{"compound": "SiH2OC(CF3)(CHC(CF3)(O))* → SiHOC(CF3)(CHC(CF3)(O))* + H* on Cu(111)", "method": "rev-vdW-DF2", "remark": "this method missed its lab check", "energy barrier for the surface reaction from the adsorbed initial state [eV]": 0.40}
{"compound": "SiOCH3/HfSi(210) (Si termination, lattice parameters b < c < a)", "method": "RPBE//rev-vdW-DF2", "remark": "the same calculation in rev-vdW-DF2 missed its lab check", "E_f (vs. CH4(g), H2O(g), SiH4(g), H2(g)) [eV]": 0.78}
{"compound": "a Ga dangling bond (backed by three As) with Si in place of the Ga near the interface of Al2O3 on In0.5Ga0.5As(110)", "system": "0.8 Å into the In0.5Ga0.5As from interface 2, the lower (110) face of In0.5Ga0.5As against Al2O3", "method": "HSE06", "remark": "one site in one model; a hybrid's energy for a metal is a doubtful reference; not checked against measurements", "passivation reaction energy (negative if exothermic) exchanging atoms with Si and α-Ga (Fermi level at mid-gap of In0.5Ga0.5As) [eV]": 1.33}
{"compound": "*SiF2I → *SiF2 + *I on t-WSi2(112) (tetragonal phase, Si-terminated)", "method": "RPBE//rev-vdW-DF2", "remark": "the saddle has no imaginary mode on a rigid slab; the surface itself rearranges", "energy barrier for the surface reaction from the adsorbed initial state [eV]": 0.36}
{"compound": "amorphous mixed oxide of indium, gallium and zinc in the atomic proportions 1:2:1", "system": "Zn atom (neighbours O at 1.92, 1.93, 1.94 and 1.99 Å; nearest metal Ga at 3.01 Å; 4.82 Å from the defect) at an O vacancy (charge +1; the missing O was bonded to 2 Ga and 1 Zn; nearest metals Zn at 1.8 Å, Ga at 1.9 Å, Ga at 2.3 Å, Ga at 2.9 Å and Ga at 3.6 Å)", "method": "HSE06 on r2SCAN geometries", "remark": "a learned potential made the glass; this form is never the stable one in HSE06", "integrated s spin density within the atom's PAW sphere [electrons]": 0.003, "l = 1 projected spin population in the atom's PAW augmentation sphere [electrons]": 0.003, "l = 2 spin population in the atom's PAW augmentation sphere [electrons]": 0.002}
{"compound": "gaseous Hf(NH2)(NMe2)3", "system": "name: amidotris(dimethylamido)hafnium", "method": "binary-encounter-Bethe (BEB) theory on Hartree-Fock orbitals with an ωB97M-V threshold", "remark": "not checked against measurements; Hartree-Fock's electronic state may differ from DFT's", "total electron impact ionisation cross-section at 8 eV [Å²]": 0.0759, "total electron impact ionisation cross-section at 10 eV [Å²]": 0.744, "total electron impact ionisation cross-section at 12 eV [Å²]": 1.92, "total electron impact ionisation cross-section at 15 eV [Å²]": 4.48, "total electron impact ionisation cross-section at 20 eV [Å²]": 10.7, "total electron impact ionisation cross-section at 30 eV [Å²]": 20.2}
{"compound": "interstitial H in amorphous In-Ga-O with an In/Ga atomic ratio of 1/5", "system": "sample-averaged", "method": "r2SCAN + transition-state theory", "remark": "a learned potential made the glass; the activation energy is too high, to judge by measurements", "activation energy of the defect's diffusivity at charge +1, 100 to 400 °C [eV]": 1.33}
{"compound": "MgCp2 adsorbed on bare MgO(100)", "system": "non-dissociative adsorption, θ = 0.71 nm⁻²", "method": "ωB97M-V//r2SCAN+rVV10", "remark": "not checked against measurements", "ΔE_ads (negative means binding) [eV]": -0.63}